Computed values

Calculations on tetragonal O2 Pd1 in P4_2/mnm with PBEsol yield an a-axis lattice constant of 4.510 Å, a c-axis length of 3.165 Å, a theoretical density of 7.140 g/cm³ and an average nearest-neighbor distance of 1.968 Å. Experimentally, O2 Pd1 (P42/mnm) has a = 4.483, c = 3.101 Å (rutile) and a density of 7.44 g/cm³ (rutile, powder, pycnometric).

With HSE06, we obtain for a free-standing 2D crystal of Pt3 S1 Se2 Te3 a computed band gap of 0.00 eV.

With RPBE, we obtain for tetragonal Cd1 N2 Ti2 in P4mm an atomic volume of 17.2 Å^3/atom.

With LDA, we obtain for rhombohedral N3 V1 W2 in R32 (ε_biax = -2.4% in the (0001) plane) an out-of-plane strain normal to (0001) of 1.299 %.